Computed values

## Sr2Ca2Cd2As2SbP (space group Cm)
SevenNet-0+D3(BJ) (machine-learned potential) results
ΔH_f: -0.9 eV/atom

## BaMgAl3 intermetallic (space group I-4m2)
PET-OMAD-S (machine-learned potential) results
ΔH_f: -0.2 eV/atom